We ran r2SCAN+rVV10//rev-vdW-DF2 on the reaction Al(CH3)3F* → Al(CH3)3* + F* on Al-terminated RuAl(100) (remark: the same calculation in rev-vdW-DF2 missed its lab check) and found that its energy barrier for the surface reaction from the adsorbed initial state is 0.59 eV. We ran optB88-vdW//rev-vdW-DF2 on the MoSi$_{2}$(10-11) surface reaction SiHCl$_{3}$* → SiHCl$_{2}$* + Cl* (hexagonal crystal structure, Si-terminated slab) (remark: the same calculation in rev-vdW-DF2 missed its lab check; the saddle is mainly another motion than the bond's breaking; further bonds break past the saddle) and found that its energy barrier for the surface reaction from the adsorbed initial state is 0.44 eV and its transition-state energy relative to the gas-phase reactant is -0.09 eV. We ran optB88-vdW//rev-vdW-DF2 on the reaction MoCpN(CO)* → MoCpN* + CO* on Mo(110) (remark: the same calculation in rev-vdW-DF2 missed its lab check) and found that its energy barrier for the surface reaction from the adsorbed initial state is 0.75 eV. We ran RPBE//rev-vdW-DF2 on cyclo[C(CH$_{3}$)(NCH$_{3}$)N(CH$_{3}$)Si]* → SiC(CH$_{3}$)(NCH$_{3}$)$_{2}$* on Ru(10-11) (remark: a pose with a barely broken bond is lower; only an estimate, as no saddle converged; further bonds break past the saddle) and found that its energy barrier for the surface reaction from the adsorbed initial state is 1.99 eV.